ωB97M-V//ωB97X-D3(BJ) predicts that the gas-phase ion-pair formation e⁻ + WH2F2 → WH2F⁺ + F⁻ + e⁻ (remark: not checked against measurements; a ground state's spin is unsure) has a thermodynamic threshold (T = 0 K) of 11.00 eV.

transition-state theory on rev-vdW-DF2//r²SCAN+rVV10 predicts that the ligand transfer F* + SiCl3(CH3) → Cl* + SiFCl2(CH3), which hands Cl to a top Hf atom (originally bonded to 5 F and 3 O) on F-terminated m-HfO₂(1̄11) (18.3 F nm⁻²) (1.31 nm² cell) (remark: r2SCAN+rVV10 missed its lab check on barriers; the products lie above the transition state; the starting site has a lower form; the surface is metastable, as it has a lower form) has a log10 of the rate of passing over the activation barrier in s⁻¹ per available site, gas reactant at 1 Torr, 150 °C of -9.5, a log10 of the rate of passing over the activation barrier in s⁻¹ per available site, gas reactant at 1 Torr, 250 °C of -7.7, a log10 of the rate of passing over the activation barrier in s⁻¹ per available site, gas reactant at 1 Torr, 350 °C of -6.5, a log10 of the first-order rate constant in s⁻¹ for reaction of the adsorbed reactant at 150 °C of -1.8, a log10 of the first-order rate constant in s⁻¹ for reaction of the adsorbed reactant at 250 °C of 0.6 and a log10 of the first-order rate constant in s⁻¹ for reaction of the adsorbed reactant at 350 °C of 2.3.

r²SCAN predicts that an In atom (neighbours O at 2.13, 2.19, 2.20 and 2.30 Å; H at 1.77 Å; nearest metal Ga at 2.92 Å; 1.77 Å from the defect) at an O vacancy holding one H (charge -1; as H on metal; the missing O was bonded to 2 In and 1 Zn; nearest metals In at 2.0 Å, Zn at 2.3 Å, In at 2.5 Å, Ga at 2.8 Å and Ga at 3.4 Å) in a-InGaZnO (In:Ga:Zn = 3:2:1) (remark: such values missed their lab check, which had only other elements; a learned potential made the glass; it may ionize in a larger cell; metals trap two of the electrons, and in HSE06 such forms are almost never as stable as charge +1) has a QCC C_Q for In-115 of -317 MHz and a ηQ of 0.15.

HSE06 predicts that a substitutional Mg impurity at the Si site (Mg_Si) in low quartz (SiO₂) (net spin 1 μB at charge +1 and 0 μB at charge 0) (remark: it has rearranged away from the named sites; the same atoms are lower as another defect) has a (1+/0) defect level above the top of the valence band of 1.18 eV and a (1+/0) defect level below the bottom of the conduction band of 6.64 eV.

LC-ωPBE-D3(BJ)/SMD//B3LYP-D4 with no outer waters predicts that the aqueous conversion of [Cu(CN)(H2O)4]⁺ (square pyramidal, doublet, ligand bound by 1 C) to [Cu(CN)(H2O)3]⁺ (square planar, doublet, ligand bound by 1 C) (balanced by liquid water; ligand, in any protonation state: cyanide) (remark: not checked against measurements) has a ΔG⦵ at 25 °C of 12.2 kJ/mol.

HSE06 gives Mg on Zr's site in monoclinic ZrO2 [P21/c] (charge -1, spin 1/2, about C1 symmetry, nucleus: O with 3 Zr at 2.05 to 2.20 Å, 2.71 Å from the atom with the most spin) (remark: this charge is never the stable one; the sign means little, as η is near 1) an electric quadrupole interaction constant eQV_zz/h of O-17 of -1.23 MHz and a quadrupolar asymmetry parameter ηQ of 0.94.

harmonic transition-state theory on RPBE//rev-vdW-DF2 gives the reaction MoCp(CO)2(NO)* → MoCp(CO)2* + NO* on Mo(110) precovered with 11.4 H per nm² (1.75 nm² cell) (remark: only an estimate, as no saddle converged; may be too fast, as any rise to the separated fragments isn't counted) a log10 γ (reaction probability per gas-phase collision with the surface, no blocking by the layer, 300 °C) of 0.0.

CCSD(T)//ωB97X-D3(BJ) predicts that the gas-phase EI fragmentation HfClBr₂ + e⁻ → [HfBr₂]⁺ + Cl + 2e⁻ (remark: not checked against measurements) has a thermodynamic threshold (T = 0 K) of 12.61 eV.

r²SCAN+rVV10 predicts that MoCl5 adsorbed on a full inhibitor layer of butylamine (bound by BuNH2 → C4H11N*; 1.7 per nm²), less one molecule per cell, on amorphous Si3N4 with 4.3 NH2 and 4.3 NH per nm² (1.16 nm² cell) (remark: not checked against measurements; a better pose may have been missed; one patch of a glass that a learned potential made; the slab has a lower form) has an adsorption energy of the intact molecule, negative when bound of -1.91 eV.

r²SCAN predicts that a Zn atom (bonded to 2 O; to 3 O without the defect; 1.39 Å from the defect) at an O vacancy holding one H (charge -1; as H on metal; the missing O was bonded to 3 In and 1 Ga; nearest metals Zn at 1.4 Å, In at 1.8 Å, In at 2.3 Å, Ga at 3.0 Å and Ga at 3.5 Å) in underdense amorphous InGaZnO₄ of density 5.53 g/cm³ (remark: not checked against measurements; a learned potential made the glass; metals trap two of the electrons, and in HSE06 such forms are almost never as stable as charge +1; includes a lasting rearrangement of the glass; without the cell's charged background, about 0.2 eV higher per unit of positive charge; with the core hole its sign may differ) has an initial-state Zn 1s binding energy relative to the average for zinc in the defect-free film of 1.10 eV and an initial-state chemical shift of the Zn 1s XPS binding energy from the same atom's defect-free value of 0.45 eV.

ωB97M-V//ωB97X-D3(BJ) gives the reactant complex of the gas-phase reaction Si(CH3)3(N(CH3)2) + HOSiH2OSiH2OH → Si(CH3)3(OSiH2OSiH2OH) + HN(CH3)2 (singlet; second reactant: a molecular model of a pair of neighbouring silanols; surface modeled: silica) (remark: not checked against measurements) a relative enthalpy at 298 K (vs. separated reactants) of -48.4 kJ/mol.

r²SCAN with HSE06 band edges gives a substitutional B impurity at the N site (B_N) in AlN (in the growth that favours it most, with chemical potentials relative to the elements of -0.09 eV for B and -3.26 eV for N) (remark: an unsure finite-size correction; not checked against measurements) a formation energy E_f of the defect with charge +4 for a Fermi level at the top of the valence band of -1.78 eV and a formation energy E_f of the defect with charge +3 for a Fermi level at the top of the valence band of -0.61 eV.

r²SCAN gives O on N's site in a stack of amorphous Al2O3 between TiN(001) electrodes (in the electrode's outer plane at interface 1, at a site bonded to 1 Al + 5 Ti, 8.6×10¹³ per cm²) (remark: one site in one model) a shortest interatomic distance from the O atom to a bonded neighbor, Al of 1.82 Å and a Q_Bader(O) of -1.57 e.

rev-vdW-DF2//r²SCAN+rVV10 predicts that the reaction 1/2 H2(g) → H(surface) on initially bare Ir(100), after adsorbing 27.2 H per nm² (1.18 nm² cell) (remark: r2SCAN+rVV10 missed its lab check) has an integral reaction energy at this coverage, averaged from zero coverage of -0.44 eV and an average reaction energy from 20.4 per nm² to this coverage of -0.09 eV.

ωB97M-V//ωB97X-D3(BJ) predicts that gaseous SiCl2(Me-amd) (name: dichloro(N,N'-dimethylacetamidinato)silicon) (remark: not checked against measurements) has an adiabatic electron affinity (rearranged anion) of 2.26 eV.

r²SCAN with HSE06 band edges + a polaron self-interaction correction predicts that a substitutional Sb impurity at the Ta site (Sb_Ta) in ferroelectric TaLiO₃ [R3c] (remark: the host's gap is unsure) has a (1+/0) defect level above the top of the valence band of 0.95 eV and a (1+/0) defect level below the bottom of the conduction band of 4.49 eV.

r²SCAN on HSE06 geometries gives the C-C pair (Cᵢ–Cᵢ) in Si (charge -1, spin 1/2, about Cs symmetry, nucleus: Si with 4 Si at 2.32 to 2.36 Å, 3.43 Å from the atom with the most spin, mean of 2 alike) (remark: the isotropic part lacks core polarization) an isotropic HFCC of ²⁹Si of -31.0 MHz and a ²⁹Si dipolar hyperfine coupling T (A∥ = a_iso + 2T) of -4.11 MHz.

ωB97M(2)//PBE0-D3(BJ) predicts that the gas-phase reaction SbF3 + NH3 → SbF2(NH2) + HF (remark: not checked against measurements; the saddle lies below the separated products; the barrier from the reactants' complex may be much higher) has an enthalpy of activation at 298 K (one step, relative to separated reactants) of 35.2 kJ/mol.

HSE06 predicts that H on O's site in a stack of amorphous HfO2 and amorphous SiO2 between TiN(001) electrodes with 1.7 more O per nm² (2.1 Å from the electrode's outer plane at interface 1 (with the amorphous HfO2), at a site bonded to 2 Hf + 1 Ti, 8.6×10¹³ per cm²) (remark: one site in one model; only its sign was checked against measurements) has a change in n-type Schottky barrier height, ΔSBH_n (positive with rising EWF) of -0.13 eV.

HSE06 predicts that V_O with added Cl near the a-SiO₂/a-InGaZnO₄ interface (model 2) (3.2 Å into the amorphous InGaZnO4 from interface 1) (remark: one site in one model) has a net magnetic moment (spin only) in charge state +1 of 0.00 μB, a distance from the Cl atom to its nearest bonded neighbor, Ga, in the +1 charge state of 2.254 Å and a partial charge of the chlorine atom from intrinsic atomic orbitals, charge state +1 of -0.29 e.

DD-r²SCAN predicts that Rh on Zn's site in wurtzite ZnO [P63mc] (net spin 1 μB at charge +2 and 2 μB at charge +1) has a (2+/1+) defect level above the top of the valence band of 1.03 eV and a (2+/1+) defect level below the bottom of the conduction band of 2.32 eV.

rev-vdW-DF2 gives the reaction RuF* → Ru* + F* on Ru(0001) precovered with 9.8 NH per nm² (1.02 nm² cell) (remark: the barrier may be too high, as the path starts above the reactants' lowest state) a r(Ru···F) of the scissile bond in the transition structure of 2.17 Å, a modulus of the imaginary harmonic frequency of the transition structure on a rigid slab of 122 cm-1, a net adsorbate charge at the transition state from Bader analysis of -0.01 e and a ZPVE correction to the forward barrier height of -0.02 eV.

transition-state theory on r²SCAN+rVV10 gives tetrakis(dimethylamido)hafnium adsorbed on a full inhibitor layer of acetylacetone (enol) (bound by Hacac → C5H7O2* + ½ H2; 2.7 per nm²), less one molecule per cell, on clean tungsten (110) surface (1.48 nm² cell, gas at 10 Pa) (remark: not checked against measurements; with estimated vibrations) a common logarithm of the fraction of sites occupied by the intact molecule at equilibrium at 250 °C, disregarding reactions of -7.2.

r²SCAN gives interstitial H in amorphous In-Ga-Zn oxide (In:Ga:Zn = 10:1:1) (charge -1, as a hydroxyl whose O is bonded to Zn at 2.06 Å, In at 2.24 Å, In at 2.30 Å, with the next O 2.59 Å from H) (remark: a learned potential made the glass; this method's wavenumbers just missed their lab check) a harmonic vibrational frequency of the O-H stretch of 3664 cm-1, an oxygen–hydrogen bond length of 0.972 Å and a net atomic charge of H from Bader analysis of 0.59 e.